We ran DLPNO-CCSD(T)/CBS//B3LYP-D4 plus ωB97M-V/SMD solvation on the reaction producing Sn(OH)4 plus ZnF(OH)(H2O)2 from Zn(OH)(OSn(OH)3)(H2O)2 and HF in aqueous medium (un-ionized molecules at 1 M in pure water, without explicit solvation) (remark: checked against only a few measurements; the continuum hydrates HF too weakly) and found that its G(products) − G(reactants) at 25 °C is -50.6 kJ mol⁻¹.